Computed values

r2SCAN+rVV10 predicts that the strontium tin sulfide SrSnS3 (Pnma) has a theoretical energy gap of 1.1 eV.

r2SCAN meta-GGA predicts that the hafnium titanium nitride Hf2TiN (R-3m) has a ρ of 10.68 g/cm3, an energy relative to the most stable decomposition products of 146 meV/atom, a cohesive energy E_c of 6.53 eV/atom and a density of states at the Fermi level of 0.60 per eV per atom.